Computed values

formula; system; functional; remark; result
the gas-phase dissociative electron attachment e⁻ + Ge(OEt)2 → Ge(OEt) + OEt⁻; -; PBE0-D3(BJ)//ωB97X-D3(BJ); not checked against measurements; thermodynamic threshold (T = 0 K) 2.27 eV
Si2H6 adsorbed on hydroxylated rutile SnO2(110), with 4.7 terminal OH and 4.7 bridging OH per nm²; coverage 0.78 per nm², intact; r2SCAN+rVV10; at best metastable, as a reacted form is lower in r2SCAN+rVV10; vacuum level shift ΔE_vac due to adsorption 0.06 eV
the reaction CoCp(CO)2* → Co(cyclo[CCHCHCHCH])(CO)2* + H* on Si-terminated CoSi2(111) precovered with 16.1 Si per nm²; 1.49 nm² cell; r2SCAN+rVV10//rev-vdW-DF2; "the same calculation in rev-vdW-DF2 missed its lab check on clean surfaces' barriers; the barrier may be too high, as the path starts above the reactants' lowest state; the barrier may be too low, as DFT didn't follow the whole path; it binds differently on the clean surface"; coverage-induced shift of the transition-state energy from its clean-surface value, both relative to the gas phase 0.91 eV
SiF4 adsorbed on Si-terminated tetragonal WSi2(112); -; rev-vdW-DF2; this method missed its lab check on binding energies; "adsorption free energy in the harmonic approximation at 200 °C and 10 Pa 0.86 eV; adsorption free energy in the harmonic approximation at 300 °C and 10 Pa 1.07 eV; adsorption free energy in the harmonic approximation at 400 °C and 10 Pa 1.27 eV"
polar orthorhombic (Pca21) HfO2 with Ti on 12.5% of the cation sites; (001) film, in-plane biaxial strain +2%, a single quasi-random Hf28Ti4O64 configuration; r2SCAN+rVV10; -; "unit-cell volume per cation site 33.59 Å3; avg. polar displacement of anions vs. ideal fluorite lattice sites 0.228 Å; mean of the two in-plane normal stresses (positive in tension) 6.7 GPa"
bond scission of adsorbed SiH2 that gives SiH* and H* on copper (111); -; harmonic transition-state theory on rev-vdW-DF2; this method missed its lab check on barriers; "log10 k_fwd (s⁻¹) at 200 °C 11.1; log10 k_fwd (s⁻¹) at 300 °C 11.4; log10 k_fwd (s⁻¹) at 400 °C 11.7; log10 of the backward rate constant in site⁻¹ s⁻¹ at 300 °C and unit coverages 11.0"
Al surface vacancy on Al/Sc-terminated L1_2-Al3Sc(100); unreconstructed, termination with the lowest surface energy; PBEsol; "not checked against measurements; uses lower magnetic states in which it wasn't relaxed"; effective energy of formation at 300 °C with respect to the bulk stoichiometric crystal 1.09 eV
clean W(100) surface; one impact of a neutral 8 eV He atom, incident along the normal, on a line that passes 1.63 Å from W at the top and 1.06 Å from W 1.5 Å below the top, slab at 0 K; r2SCAN molecular dynamics; "not checked against measurements; one trajectory, not a mean"; number of unhealed bond breaks in the slab 0.00